Calculated properties

Calculations on monoclinic C$_{15}$H$_{22}$N$_{2}$ (P2$_{1}$, #4) with r²SCAN+rVV10 yield an a-axis electron effective mass of 3.8 m0, an electron effective mass along the b axis of 13 m0 and an effective electron mass along c* of 37 m0.